When Sn9Ge3Si8 in C2 (uniaxial [001] strain of -1%) is calculated with r2SCAN+rVV10 (remark: doubtful: the gap is so narrow that the bands may be crossed or inverted), the theoretical band gap is 0.04 eV.
When Rb2Ag2HfTe4 in C2/m (+2% (001) biaxial strain, out-of-plane dimension fixed) is calculated with hybrid DFT (HSE06), the theoretical band gap is 0.60 eV.